Simulation summary

At the RPBE level, the (01-15) facet of rhombohedral intermetallic Fe2Co2In (No. 166) shows an adsorption energy of O by RPBE of -0.392 eV.